We ran r2SCAN meta-GGA on a neutral Al-site vacancy (site 1 of 2) in NbTaAl2O8 (C2, No. 5) (24-atom supercell) and found that its net μ_spin per cell is 3 μB and its maximum atom-resolved spin moment is 0.681 μB.
When Ga3AlBaO7 (P6_3, No. 173) is calculated with DFT (PBEsol), the speed of sound (longitudinal, polycrystalline) is 6.677 km s⁻¹, the transverse elastic wave velocity in the polycrystal is 3.643 km s⁻¹ and the θD from the mean sound velocity is 522.5 K.
We ran DFT (PBEsol) on PdCuAg3Au3 (C2) (remark: doubtful: it relaxed to a cell whose proportions differ from the given one's by over 8%) and found that its cell volume per atom is 15.8 Å^3/atom.
We ran DFT (PBEsol) on CrNb4N5 (I4/m, No. 87) and found that its compression modulus is 318 GPa.
When a neutral S vacancy (next to 3 Sn) in NbSn2S4Se2 (C2/m) (27-atom cell) is calculated with r2SCAN+D3(BJ), the average outward breathing displacement of the defect's nearest neighbours is 0.034 Å and the largest displacement of a host atom is 0.552 Å.
When Al on the Mn site in SnMnNa2O4 (P2/m, No. 10) (sublattice concentration 1/4) is calculated with vdW-DF-cx, the electronic density of states near the Fermi level (within about 0.4 eV) is 0.064 states/eV per atom, the spin polarization near the Fermi level is -7.64 %, the net μ_spin per cell is 14.85 μB and the maximum atom-resolved spin moment is 4.511 μB.
We ran DFT-LDA on Cu2Y2Mg (1 0 0) (P4/mbm, No. 127) (t_film = 11.4 Å) (remark: doubtful: it includes the strain energy of another functional's geometry) and found that its surface energy γ is 1.35 J m⁻².
We ran DFT (PBEsol) on a neutral Li-site vacancy in RhLiNa2H6 (Fm-3m, No. 225) (40-atom supercell) and found that its net μ_spin per cell is 0.999 μB and its maximum atom-resolved spin moment is 0.058 μB.
We ran PBEsol+U on a neutral S-site vacancy (site 3 of 3) in GaCoLa3S7 (P6_3, No. 173) (24-atom supercell) and found that its net μ_spin per cell is 6 μB and its maximum atom-resolved spin moment is 2.625 μB.
When a neutral interstitial B atom in Mo2WC3 (P-62m, No. 189) (36-atom supercell) is calculated with HSE06 hybrid DFT, the electronic density of states near the Fermi level (within about 0.4 eV) is 0.112 states/eV per atom.
We ran rSCAN on Au (Im-3m) and found that its electronic density of states near the Fermi level (within about 0.4 eV) is 0.268 states/eV per atom.
When a neutral B-on-Pt antisite (12-fold site) in LaPt3B (Pm) (30-atom cell) is calculated with DFT (PBEsol), the electronic density of states near the Fermi level (within about 0.4 eV) is 0.303 states/eV per atom.
We ran BEEF-vdW on V substituting for Nb in Zr3Nb2MoN6 (P-6m2) (1 in 8) and found that its electronic density of states near the Fermi level (within about 0.4 eV) is 0.467 states/eV per atom.
When a neutral O vacancy in HfPt2O6 (P-31m) (27-atom cell, from the pure elements) is calculated with r2SCAN meta-GGA, the E_f is 2.77 eV.
We ran DFT (PBEsol) on ordered In0.25Al0.75N (11-20) (R3m, No. 160) (t_film = 8.0 Å) and found that its surface energy γ is 1.83 J m⁻².
We ran r2SCAN meta-GGA on the (010) surface of FeAsSe (P21/c) (11.6 Å film) and found that its mean distance to the closest neighbouring atom is 2.296 Å, its slab thickness d between the centres of the outermost atoms is 10.43 Å and its minimum distance between any two atoms is 2.221 Å.
We ran mBEEF on S on the O site in GeCu2O4 (C2/c, No. 15) (sublattice concentration 1/16) (remark: doubtful: it includes the strain energy of another functional's geometry) and found that its substitutional energy is 2.78 eV.
When MnVZr2Ge2 (P-4m2, No. 115) is calculated with DFT (PBEsol) (remark: doubtful), the lowest zone-centre optic mode frequency (negative when imaginary) is 88.51 cm^-1.
We ran SevenNet-l3i5 (machine-learned potential) on Nb6FeRu (Pm-3) and found that its cell volume per atom is 17.0 Å^3/atom.
When rubidium metavanadate (0 1 0) (Pbcm, No. 57) (t_film = 17.0 Å) is calculated with HSE06 hybrid DFT, the ionization energy is 7.29 eV.
When ZrInAgTe3 (0 1 0) (P2_1/m, No. 11) (t_film = 6.1 Å) is calculated with r2SCAN meta-GGA, the workfunction is 4.88 eV.
We ran DFT-LDA on a (100) surface slab of Nb2HfSi2 (thickness: approx. 10 Å, indexing: ordered cell, substitution: Ta for outermost Nb) and found that its electronic density of states near the Fermi level (within about 0.2 eV) is 0.701 states/eV per atom.
When ZrTi2SnSe8 (C2/m) is calculated with HSE06+D3(BJ), the calculated band gap Eg is 0.00 eV.
We ran r2SCAN meta-GGA on Ga2Pt2SrBa (P-3m1, No. 164) and found that its electronic density of states near the Fermi level (within about 0.2 eV) is 0.529 states/eV per atom.